RPBE gives a Si dangling bond (backed by three Si, a centre of the Pb family) near the interface of SiO2 on Si0.75Ge0.25(110) strained to Si (0.9 Å into the Si0.75Ge0.25 from interface 1, total charge 0, reaction: Si• + HF → Si-F + H) (remark: one path at one site in one model; the released atom ends up bonded, not free; not checked against measurements) an energy of the initial state relative to the neutral dangling bond alone and HF in the gas of 0.40 eV, an energy of the transition state relative to the neutral dangling bond alone and HF in the gas of 1.32 eV, an energy of the final state relative to the neutral dangling bond alone and HF in the gas of 0.21 eV and a reaction energy from separated reactants to separated products of 0.55 eV.

HSE06 predicts that an As_2O≡Ga• centre near the interface of Al₂O₃ on Ga-terminated GaAs(001) (0.8 Å into the GaAs from interface 1, the upper cation-terminated (001) face of GaAs against Al2O3, total charge 0, reaction: Ga• + HF → Ga-F + H) (remark: one path at one site in one model; the released atom ends up bonded, not free; an end point may not be fully relaxed; not checked against measurements) has an energy of the initial state relative to the neutral dangling bond alone and HF in the gas of 0.15 eV, an energy of the transition state relative to the neutral dangling bond alone and HF in the gas of 0.20 eV, an energy of the final state relative to the neutral dangling bond alone and HF in the gas of -0.80 eV and a reaction energy from separated reactants to separated products of 0.19 eV.